1. monoclinic PtS<sub>2</sub>Se<sub>2</sub>Sn (space group Pm): PBE+D3(BJ) (remark: doubtful: the gap is so narrow that the bands may be inverted) mean electron mass 0.66 electron masses
2. cubic CaMg<sub>3</sub>Se<sub>4</sub> (space group Pm-3m): r²SCAN mean electron mass 0.30 electron masses
3. monoclinic MoS<sub>2</sub>Se<sub>2</sub>W (space group Pm), two-dimensional crystal, 1 monolayer: LDA (remark: doubtful) mean electron mass 0.49 electron masses
4. monoclinic GeO<sub>6</sub>Ti<sub>2</sub> (space group C2): SCAN (remark: doubtful) mean electron mass 1.91 electron masses
5. α-zirconium nitride bromide, two-dimensional crystal, 3 monolayers: LDA mean electron mass 0.29 electron masses
6. orthorhombic HfO<sub>8</sub>Si<sub>2</sub>Ti (space group Imm2): r²SCAN+rVV10 mean electron mass 2.14 electron masses
7. CdI2-type tin(IV) selenide, two-dimensional crystal, 2 monolayers: LDA mean electron mass 0.29 electron masses
8. orthorhombic Hf<sub>2</sub>O<sub>16</sub>Si<sub>4</sub>SnZr (space group Immm): r²SCAN mean electron mass 0.79 electron masses
9. rhombohedral Al<sub>4</sub>Cd<sub>2</sub>SSe<sub>7</sub> (space group R3m): PBE+D3(BJ) mean electron mass 0.13 electron masses
10. In2Al5Ga3Sb10 (space group Pm): PBE+D3(BJ) (remark: doubtful: the gap is so narrow that the bands may be inverted) mean electron mass 0.13 electron masses
11. r-BN (space group R3m), sheet, 3 layers: rev-vdW-DF2 mean electron mass 0.50 electron masses
12. rhombohedral GePt<sub>2</sub>SiTi<sub>2</sub> (space group R3m): r²SCAN+rVV10+SOC mean electron mass 0.58 electron masses